DFT results

According to GGA-PBEsol, Zn at the Σ13 (31-40)[0001] symmetric tilt grain boundary in hcp Ru (one solute atom per 0.83 nm²) (remark: only its sign in r2SCAN was checked against measurements) has a change in Griffith work of interfacial separation per solute atom (Rice-Wang, negative if embrittling), solute at the energetically preferred site on either fracture surface of -1.28 eV.

At the RPBE level, Co at the Cu(001)/TiN(001) coincidence interface (one solute atom per 0.83 nm², with TiN strained 1.5% and 1.5% to fit a 13:9 surface-cell match at 33.7° rotation) (remark: the same calculation in r2SCAN missed its lab check; an idealized interface, with no sites tried inside the TiN) shows a Rice-Wang change in cleavage work per impurity atom (negative when embrittling), impurity left on the Cu side of the cleaved interface of 0.73 eV.